* InAl3P3As (#25): BEEF-vdW ΔEf -0.49 eV/atom
* Ga6PAs5 (#21): DFT (r2SCAN) ΔEf -0.47 eV/atom
* HfZrN (#31): MACE-MPA-0 (machine-learned potential) ΔEf -1.28 eV/atom
* MgHgC4N4S4 (#82): r2SCAN+SOC ΔEf -0.12 eV/atom
* HgCd3Se4 (P-43m): DFT (r2SCAN) ΔEf -0.63 eV/atom
* MgScCoNi3 (#160): PET-OMat-S (machine-learned potential) ΔEf -0.35 eV/atom
* Ag2ScPd2 (C2/m): r2SCAN-L ΔEf -0.43 eV/atom
* Sn5Si7 (#8): PET-OMAD-S (machine-learned potential) ΔEf 0.21 eV/atom
* KHfF5 (#71): DFT (r2SCAN) (remark: doubtful: two programs disagree under PBEsol) ΔEf -3.79 eV/atom
* pseudobrookite-type Sc2TiO5: DFT (PBEsol) ΔEf -3.45 eV/atom
* Sc3Pt2Au (P4/mmm): revTPSS (remark: doubtful: it includes the strain energy of another functional's geometry) ΔEf -1.04 eV/atom
* HgPb2I3Cl (Cm): DFT (PBEsol) ΔEf -0.72 eV/atom